First-principles data

With r²SCAN, we obtain for the (10-10) surface of Ca3Ga3TaSi2O14 (P321) an E_vac − E_CBM (semilocal DFT) of 3.25 eV and an E_vac − E_VBM (semilocal DFT) of 7.98 eV.